Calculated properties

SnSiO4 (I41/a) | AM05 | E_f: -2.08 eV atom⁻¹
Y₂Co₃RuSi₂Ge₂ (Pm, no. 6), 2/2 superlattice | r²SCAN (remark: doubtful) | E_f: -0.71 eV atom⁻¹
ordered Si₀.₅Ge₀.₅S₂ (P3̄m1, no. 164), 2/2 superlattice | LDA | E_f: -0.55 eV atom⁻¹
Nb₂NiPt (P2/m, no. 10), 4/4 superlattice | PET-OMat-S (machine-learned potential) | E_f: -0.37 eV atom⁻¹
Zr₂MnZn (P4/mmm, no. 123) | LAK (remark: doubtful: it includes the strain energy of another functional's geometry) | E_f: 0.01 eV atom⁻¹
USbAsO6 (Cm), 1 + 1 superlattice | vdW-DF-cx (remark: doubtful: it includes the strain energy of another functional's geometry) | E_f: -2.15 eV atom⁻¹
ScNbO4 (P21212) | r²SCAN | E_f: -3.31 eV atom⁻¹
V₂Ru₃Ge₂ (R3m, no. 160) | r²SCAN | E_f: -0.41 eV atom⁻¹